Crystal & Symmetry & Case & experiment & Functional & Remark & Result \\
\hline
SeZn & #59 & (010) facet, 18.4 Å thick film & SeZn (F-43m): surface energy = 0.6 J/m² ((110) face, fracture energy, fracture experiments) & WC & doubtful: it includes the strain energy of another functional's geometry & γ_surf 0.3 J m-2 \\
ordered InTe0.5Se0.5 & #8 & two-dimensional crystal, 1L nanosheet & - & rVV10 & doubtful & electron affinity χ 4.2 eV \\
GeRhY & #62 & neutral germanium-on-rhodium antisite defect (Ge(Rh)), 24-atom simulation cell, with respect to the elemental phases & - & r²SCAN & - & defect formation energy 1.6 eV \\
BaF6Pb & #148 & - & - & PBEsol+D3(BJ) & doubtful: it includes the strain energy of another functional's geometry & heat of formation -2.8 eV atom⁻¹ \\
CNSiTi3 & #164 & neutral boron in an interstitial position (B(i)), 48-atom simulation cell & - & r2SCAN+rVV10 & - & density of states within about 0.4 eV of the Fermi energy 0.350 states/eV per atom \\
Nb4Ni2S8Se3Te & #1 & - & - & r²SCAN & doubtful: it includes the strain energy of another functional's geometry & heat of formation -0.9 eV atom⁻¹ \\
Al4Ca2InPt3 & #115 & - & - & r²SCAN & - & a 4.233 angstrom; c-axis lattice parameter 10.91 angstrom \\
Y3ScAg2 & P4/mmm & (101) surface, 17.0 Å film & - & LDA & - & density of states within about 0.2 eV of the Fermi energy 1.239 states/eV per atom \\
BaAsF & Cmcm & (001) surface, 4.3 Å film & - & optPBE-vdW & - & density of states within about 0.2 eV of the Fermi energy 1.025 states/eV per atom \\
RhRu5Ta6 & #12 & (110) facet, 8.1 Å thick film & - & HSE06 & - & density of states within about 0.2 eV of the Fermi energy 0.544 states/eV per atom \\
F3MgTl & #221 & lead-for-thallium substitution (Pb(Tl)), 1 of 8 replaced & - & HSE06 & - & computed largest energy gap near the Fermi level 4.844 eV; computed E_gap (HOMO-LUMO) 0.000 eV \\
ordered MoSe0.5Te1.5 & #8 & two-dimensional crystal, 1L nanosheet & - & HSE06 & doubtful: it includes the strain energy of another functional's geometry & heat of formation -0.4 eV atom⁻¹ \\
Y3Pd2 & R-3 & Sc substituting for Y (10-fold site), 1 in 18 & - & optB88-vdW & - & density of states within about 0.4 eV of the Fermi energy 1.024 states/eV per atom \\
BiPd5Se & #123 & neutral palladium-on-bismuth antisite defect (Pd(Bi)), 28-atom simulation cell, with respect to the elemental phases & - & LDA & doubtful: it includes the strain energy of another functional's geometry & defect formation energy 1.5 eV \\
L12 CrPt3 & - & tantalum-for-platinum substitution (Ta(Pt)), 1 of 24 replaced & - & PBEsol+DMFT & - & highest long-lived on-site d-electron moment in the paramagnetic (PM) phase 3.547 Bohr magnetons; largest unscreened (instantaneous) d-shell local moment 3.784 Bohr magnetons \\
AlBi2LaO6 & #146 & - & - & PBEsol & - & a 5.833 angstrom; c-axis lattice parameter 14.44 angstrom \\
Hf5RhSb2 & #140 & (101) facet, 4.9 Å thick film & - & PBEsol & - & work function φ 4.2 eV \\
Au2Ta3 & #139 & neutral tantalum monovacancy (V(Ta)) (next to 2 Au and 12 Ta), 25-atom simulation cell & - & r²SCAN & - & density of states within about 0.4 eV of the Fermi energy 0.573 states/eV per atom \\
HfS7SeSn3 & #160 & neutral sulfur monovacancy (V(S)) (site 1 of 3), 24-atom simulation cell & - & HSE06 & - & computed largest energy gap near the Fermi level 0.544 eV; computed E_gap (HOMO-LUMO) 0.544 eV \\
SnGeO3 & R-3 & sheet, 2 layers & - & HSE06 & - & electron affinity χ 2.3 eV \\
Cu2InSn & #59 & (100) facet, 6.1 Å thick film & - & HISS+SOC & - & work function φ 4.2 eV \\
CdHg2S4Zn & #156 & (11-20) facet, 4.0 Å thick film & - & HSEsol & - & computed smallest direct gap 2.756 eV \\
NiSiZr & #139 & - & - & PET-OMat-S (machine-learned potential) & - & bulk modulus K 157 GPa \\
ClCs3F2 & #164 & (10-10) facet, 15.2 Å thick film & - & PBEsol & - & γ_surf 0.3 J m-2 \\
Ge4Pd2Pt & #166 & (10-11) facet, 13.5 Å thick film & - & r²SCAN & - & work function φ 4.7 eV \\
spinel Mg2O4V & - & chlorine-for-oxygen substitution (Cl(O)), 1 of 16 replaced & - & r²SCAN & - & density of states within about 0.4 eV of the Fermi energy 0.266 states/eV per atom; electron spin polarization in an energy window around EF 99.99 %; total spin magnetic moment of the cell 5 Bohr magnetons; maximum local spin moment 1.690 Bohr magnetons \\
Co3Fe5Pt2 & #123 & (110) facet, 7.7 Å thick film & - & r²SCAN & - & density of states within about 0.2 eV of the Fermi energy 0.537 states/eV per atom; maximum local spin moment 3.428 Bohr magnetons \\
Mo4Ta2W3 & #164 & - & - & SG4 & doubtful & density of states within about 0.2 eV of the Fermi energy 0.364 states/eV per atom \\
SrMg4Ga2 & Cmmm & - & - & PBEsol & - & density of states within about 0.2 eV of the Fermi energy 0.421 states/eV per atom; Voigt–Reuss–Hill shear modulus 27.22 GPa; Young's modulus (Voigt–Reuss–Hill average) 66.98 GPa; Poisson's ratio from the Hill-averaged bulk and shear moduli 0.230; longitudinal wave velocity of the polycrystalline aggregate 4.856 km s⁻¹; shear sound speed (polycrystalline) 2.874 km s⁻¹ \\
RhCu & I41/amd & (101) surface, 9.9 Å film & - & rVV10 & - & work function φ 5.1 eV \\
IrNb2Pd & #123 & (110) facet, 4.0 Å thick film & - & r²SCAN & doubtful & density of states within about 0.2 eV of the Fermi energy 1.164 states/eV per atom \\
Ba6F2NO3 & #12 & - & - & HISS & - & density of states within about 0.4 eV of the Fermi energy 0.178 states/eV per atom \\